Simulation summary

A two-dimensional structure of RhBiBr6 (C2, No. 5) (2-layer) was studied in rVV10, where its electron affinity χ equals 5.1 eV.